formula & system & method & remark & result \\
\hline
gaseous SiEt(NMe2)2 & name: bis(dimethylamido)(ethyl)silicon & G0W0@ωB97X-D3(BJ)//ωB97X-D3(BJ) & not checked against measurements & binding energy of occupied level 1 (counted from the highest, with levels of like energy grouped) 6.7 eV; binding energy of occupied level 2 (counted from the highest, with levels of like energy grouped) 8.3 eV; binding energy of occupied level 3 (counted from the highest, with levels of like energy grouped) 8.5 eV; binding energy of occupied level 4 (counted from the highest, with levels of like energy grouped) 8.8 eV; binding energy of occupied level 5 (counted from the highest, with levels of like energy grouped) 9.5 eV; binding energy of occupied level 6 (counted from the highest, with levels of like energy grouped) 10.8 eV \\
gaseous AlCl & name: aluminium monochloride & G0W0@ωB97X-D3(BJ)//ωB97X-D3(BJ) & - & binding energy of occupied level 1 (counted from the highest, with levels of like energy grouped) 9.4 eV \\
gaseous GaF3(thf) & name: trifluoro(tetrahydrofuran)gallium & G0W0@ωB97X-D3(BJ)//ωB97X-D3(BJ) & - & binding energy of occupied level 1 (counted from the highest, with levels of like energy grouped) 12.1 eV \\
gaseous c-C5H10 & name: cyclopentane & G0W0@ωB97X-D3(BJ)//ωB97X-D3(BJ) & - & binding energy of occupied level 1 (counted from the highest, with levels of like energy grouped) 11.6 eV; binding energy of occupied level 2 (counted from the highest, with levels of like energy grouped) 11.9 eV; binding energy of occupied level 3 (counted from the highest, with levels of like energy grouped) 11.9 eV; binding energy of occupied level 4 (counted from the highest, with levels of like energy grouped) 12.1 eV; binding energy of occupied level 5 (counted from the highest, with levels of like energy grouped) 14.4 eV; binding energy of occupied level 6 (counted from the highest, with levels of like energy grouped) 16.3 eV \\